Experimentally, TiO2 (anatase, I41/amd) has a mean surface energy of 0.74 J/m² (anhydrous surface). When anatase titanium dioxide(110) surface (d_slab = 5.3 Å) is calculated with SevenNet-l3i5+D3(BJ) (machine-learned potential), the E_surf is 1.3 J/m2. When ordered Sc0.8Ga0.2N(110) surface in C2/m (d_slab = 8.9 Å) is calculated with PET-OMat-S (machine-learned potential), the E_surf is 2.3 J/m2. When Mg2ZnO3(10-10) surface in P-3m1 (d_slab = 5.2 Å) is calculated with PBE (remark: doubtful: it includes the strain energy of another functional's geometry), the E_surf is 2.4 J/m2. In the lab, InAs (F-43m) shows a surface energy of 0.43 J/m² (single crystal, (110) face, indentation). We ran PET-MAD-S 1.6 (machine-learned potential) on wurtzite indium arsenide(10-10) surface in P6_3mc (d_slab = 14.9 Å) and found that its E_surf is 0.5 J/m2. When VCrH(010) surface in Cm (d_slab = 5.8 Å) is calculated with PBE (remark: doubtful), the E_surf is 2.5 J/m2. We ran PBEsol on AgCoAl(110) surface in I4mm (d_slab = 10.2 Å) and found that its E_surf is 1.8 J/m2. We ran MACE-MPA-0 (machine-learned potential) on Heusler Co2MnSi(110) surface in Fm-3m (d_slab = 7.8 Å) and found that its E_surf is 2.0 J/m2. When WMo2(001) surface in Fmmm (d_slab = 13.3 Å) is calculated with PBEsol, the E_surf is 3.2 J/m2. We ran PBEsol on the (100) surface of CeFeCoGe2 in I-4m2 (8.0 Å film) (remark: doubtful) and found that its E_surf is 1.8 J/m2. We ran PET-OMat-S (machine-learned potential) on ordered PtCd0.5Zn0.5(110) surface in P4/mmm (d_slab = 8.2 Å) and found that its E_surf is 1.2 J/m2. In the lab, the (110) surface of ZnSe (F-43m) shows a surface energy of 0.6 J/m² ((110) face, fracture energy, fracture experiments). We ran PET-OMAD-S (machine-learned potential) on zinc selenide(110) surface (d_slab = 6.0 Å) and found that its E_surf is 0.4 J/m2. We ran LDA on wolframite-type scandium tantalate(001) surface (d_slab = 7.6 Å) and found that its E_surf is 1.8 J/m2. We ran PET-OMat-S (machine-learned potential) on manganese(001) surface in Fm-3m (d_slab = 7.0 Å) and found that its E_surf is 2.5 J/m2. We ran EAM (force field) on the (110) surface of Fe2CoCu in Pmmm (4.2 Å film) and found that its E_surf is 1.5 J/m2. When MnP-type zirconium monotelluride(010) surface (d_slab = 9.3 Å) is calculated with PBE (remark: doubtful: it includes the strain energy of another functional's geometry), the E_surf is 0.9 J/m2. We ran EAM (force field) on ordered Ti0.5Zr0.5(100) surface in Pmmn (d_slab = 9.2 Å) and found that its E_surf is 1.6 J/m2. When MoSiC2(11-20) surface in P6_3mc (d_slab = 4.7 Å) is calculated with PBE, the E_surf is 1.7 J/m2. When tantalum pentoxide(010) surface in Cmmm (d_slab = 19.5 Å) is calculated with SevenNet-0+D3(BJ) (machine-learned potential), the E_surf is 0.8 J/m2. When the (100) surface of W2Mo3 in C2/m (6.5 Å film) is calculated with PBE, the E_surf is 3.2 J/m2. We ran r²SCAN+SOC on ZnSiSb2(11-20) surface in R3m (d_slab = 4.3 Å) (remark: doubtful: it includes the strain energy of another functional's geometry) and found that its E_surf is 0.4 J/m2. We ran MACE-MPA-0 (machine-learned potential) on NaCrSe2(11-20) surface in R-3m (d_slab = 7.3 Å) and found that its E_surf is 0.6 J/m2. When the (001) surface of rock-salt GaN in Fm-3m (6.4 Å film) is calculated with PBE, the E_surf is 0.8 J/m2. When S-phase MgCuAl2(001) surface (d_slab = 10.6 Å) is calculated with LDA (remark: doubtful: it includes the strain energy of another functional's geometry), the E_surf is 1.6 J/m2. We ran PET-OMat-S (machine-learned potential) on LaTiGe2(001) surface in Cmcm (d_slab = 6.2 Å) and found that its E_surf is 1.2 J/m2. We ran PBEsol on SrPb(010) surface in Cmcm (d_slab = 18.3 Å) and found that its E_surf is 0.4 J/m2. We ran PBEsol on ordered Mg0.25Zn0.75S(100) surface in Pmn2_1 (d_slab = 9.6 Å) and found that its E_surf is 0.5 J/m2. When WGeSi(110) surface in I4mm (d_slab = 6.9 Å) is calculated with PET-OMat-S (machine-learned potential), the E_surf is 1.7 J/m2. When the (010) surface plane of nisbite (nickel diantimonide) (d_slab = 9.6 Å) is calculated with r²SCAN (remark: doubtful: it includes the strain energy of another functional's geometry), the E_surf is 0.8 J/m2. We ran PET-OMat-S (machine-learned potential) on the (100) surface of YCu2Ge2 in I4/mmm (4.0 Å film) and found that its E_surf is 1.2 J/m2. In the lab, Au (Fm-3m) shows a mean surface energy of 1.41 J/m² (at melting point, in vacuum, zero creep). We ran PBE on dhcp gold(0001) surface (d_slab = 12.0 Å) and found that its E_surf is 0.9 J/m2. When TaNbO5(010) surface in P2_1/m (d_slab = 7.7 Å) is calculated with PBEsol, the E_surf is 0.7 J/m2. We ran PBEsol on ordered Ta0.5Nb0.5P(11-20) surface in P-6m2 (d_slab = 4.9 Å) and found that its E_surf is 2.6 J/m2.